Compound & Space group & Method & Pa 6d projected DOS at the Fermi level (states/eV per Pa atom) & Pa 5f projected DOS at the Fermi level (states/eV per Pa atom) & U 6d projected DOS at the Fermi level (states/eV per U atom) & U 5f projected DOS at the Fermi level (states/eV per U atom) & Te 5s projected DOS at the Fermi level (states/eV per Te atom) & Te 5p projected DOS at the Fermi level (states/eV per Te atom) \\
\hline
Na3PaU2Te6 & C2/m, no. 12 & r2SCAN+rVV10 & 0.23 & 1.45 & 0.37 & 0.21 & 0.002 & 0.040 \\